First-principles data

PBEsol run on HgAuBi₂As₂ in #6 finished: Au-site bond length averaged over the 6 nearest neighbours = 2.789 Å